Simulation summary

r²SCAN gives the point defect Ir_Si in 3C-silicon carbide (F4̄3m, cubic) (most stable configuration of each charge state) (remark: not checked against measurements) a lowest principal value of the elastic dipole (positive if it expands the crystal) (charge 0) of 7.1 eV, a middle principal value of the elastic dipole (positive if it expands the crystal) (charge 0) of 7.1 eV and a highest principal value of the elastic dipole (positive if it expands the crystal) (charge 0) of 11.3 eV.
r²SCAN gives the point defect Irᵢ in monoclinic hafnium oxide (P2₁/c, monoclinic) (most stable configuration of each charge state) (remark: not checked against measurements) a lowest principal value of the elastic dipole (positive if it expands the crystal) (charge -1, Fermi level at the valence band top) of 7.8 eV, a middle principal value of the elastic dipole (positive if it expands the crystal) (charge -1, Fermi level at the valence band top) of 16.9 eV and a highest principal value of the elastic dipole (positive if it expands the crystal) (charge -1, Fermi level at the valence band top) of 22.4 eV.